Calculated properties

| compound | case | method | remark | O 1s core-level shift relative to the same site in the perfect crystal [eV] | O 1s core-level shift with respect to the site-averaged pristine bulk value [eV] | initial-state O 1s binding-energy shift with respect to the corresponding site in the pristine crystal [eV] | final-state contribution to the O 1s core-level shift relative to the same site in the perfect crystal [eV] |
|---|---|---|---|---|---|---|---|
| baddeleyite-type HfO2 | W_Hf-Zr_Hf associate, charge +2, atom: O with 1 W at 1.87 Å, 1 Hf at 2.20 Å and 1 Zr at 2.28 Å, 1.9 Å from the defect | r²SCAN ΔSCF | such values missed their lab check | 1.34 | 1.10 | 1.77 | -0.43 |